First-principles data

| formula | space group | system | theory | remark | average electron effective mass [m0] |
|---|---|---|---|---|---|
| monoclinic InGaAl₃Sb₅ | Cm | (001) biaxial strain, ε = -0.8% | DFT-r2SCAN | doubtful | 0.17 |